Calculated properties

formula & case & theory & remark & result \\
\hline
Si-terminated ZrSi$_{2}$(021) slab with Cl substituted at one Si site 5.3 Å below the surface & axes c < a < b & RPBE on rescaled rev-vdW-DF2 geometries & the same calculation in rev-vdW-DF2 missed its lab check on pure metals & substitution energy (Cl taken from gaseous HCl minus ½ H2, Si returned to solid Si) 2.29 eV \\
C_Rh defect 0.2 Å beneath the Al/Rh-terminated (110) surface of RhAl & C relaxes off the site & RPBE on rescaled rev-vdW-DF2 geometries & the same calculation in rev-vdW-DF2 missed its lab check on pure metals & substitution energy (C taken from gaseous CH4 minus 2 H2, Rh returned to solid Rh) 5.53 eV; segregation energy (from the like site 4.3 Å deep, negative if this site is favored) -1.34 eV \\